First-principles data

H abstraction step Rh(N,N′-dimethylacetamidinate)(CO)2* → Rh(CH3NC(CH3)NCH2)(CO)2* + H* on rhodium(111) at an Si precoverage of 10.2 nm⁻², 1.57 nm² cell, Me-amd: N,N'-dimethylacetamidinate; harmonic transition-state theory on r²SCAN+rVV10//rev-vdW-DF2 (remark: the same calculation in rev-vdW-DF2 missed its lab check on clean surfaces' barriers; the slab's lower magnetic state isn't used; may be too fast, as any rise to the separated fragments isn't counted); log10 of the fraction of gas-phase collisions with the surface that lead to reaction at 300 °C 0.0
reaction Ir(MeCp)(chd)* → Ir(cyclo[C(CH2)CHCHCHCH])(chd)* + H* on Ir(211) precovered with 7.7 NH per nm², 1.82 nm² cell, chd: 1,3-cyclohexadiene; harmonic transition-state theory on RPBE//rev-vdW-DF2 (remark: may be too fast, as any rise to the separated fragments isn't counted); log10 of the reactive sticking coefficient at 300 °C, neglecting site blocking by the layer -27.8